Computed values

L12 PtCo₃ (under an applied pressure of 20 GPa) was studied in SevenNet-l3i5 (machine-learned potential), where its volume per atom equals 11.2 Å^3/atom.